[DFT-r2SCAN] Pb3Si11 (#119): density = 4.655 g/cm³, mean distance to the nearest neighbour = 2.440 Å, lattice constant a = 4.038 Å, lattice constant c = 40.70 Å, mean distance from the Pb site to its 4 nearest neighbours = 2.622 Å
[DFT-r2SCAN] Sn4PbSeTe4 (#160): density = 6.555 g/cm³, mean distance to the nearest neighbour = 3.057 Å, lattice constant a = 4.469 Å, lattice constant c = 55.86 Å, mean distance from the Pb site to its 6 nearest neighbours = 3.203 Å
[DFT-PBEsol] TiAg2 (#63) (remark: not the ground state): density = 8.933 g/cm³, mean distance to the nearest neighbour = 2.813 Å, lattice constant a = 8.493 Å, lattice constant b = 4.900 Å, lattice constant c = 4.710 Å, mean distance from the Ag site to its 12 nearest neighbours = 2.849 Å
[DFT-r2SCAN] MgO (magnesium oxide) (#160): density = 2.828 g/cm³, mean distance to the nearest neighbour = 1.973 Å, lattice constant a = 3.266 Å, lattice constant c = 38.44 Å, mean distance from the Mg site to its 4 nearest neighbours = 1.975 Å [observed: MgO (periclase, cubic, Fm-3m): density = 3.6 g/cm³]
[DFT-r2SCAN] InGeAlTe3 (P3m1): density = 5.868 g/cm³, mean distance to the nearest neighbour = 2.920 Å, lattice constant a = 4.176 Å, lattice constant c = 11.19 Å, mean distance from the Al site to its 6 nearest neighbours = 2.860 Å
[DFT-r2SCAN] CaF2-type nickel disilicide, under biaxial strain of +0.75% in the (110) plane: density = 4.844 g/cm³, mean distance to the nearest neighbour = 2.333 Å, shortest distance from Si to its first shell of neighbours = 2.333 Å, longest distance from Si to its first shell of neighbours = 2.344 Å, strain normal to the (110) plane = -0.567 % [observed: unstrained NiSi2 (cubic, Fm-3m): density = 4.83 g/cm³ (298 K)]
[DFT-r2SCAN] LaScV2O8 (#119): density = 4.241 g/cm³, mean distance to the nearest neighbour = 1.815 Å, lattice constant a = 7.164 Å, lattice constant c = 6.313 Å, mean distance from La to its 8 nearest neighbours = 2.450 Å, mean distance from Sc to its 8 nearest neighbours = 2.313 Å
[DFT-r2SCAN] LuSi2NbO8 (#119): density = 5.770 g/cm³, mean distance to the nearest neighbour = 1.710 Å, lattice constant a = 6.624 Å, lattice constant c = 5.930 Å, mean distance from the Lu site to its 8 nearest neighbours = 2.256 Å